First-principles data

compound & system & method & d(N_ads–Rh_surf), shortest [angstrom] & length of the N–N bond in the adsorbed state [angstrom] \\
\hline
N2 on the (111) surface of rhodium precovered with 3.0 CH2CHCH2 species per nm² & 1.01 nm² cell & rev-vdW-DF2 & 1.90 & 1.12 \\